monoclinic NbVO$_{5}$ (Cm, #8), +1.6% biaxial strain in the (001) plane / HSEsol / calculated band gap: 2.96 eV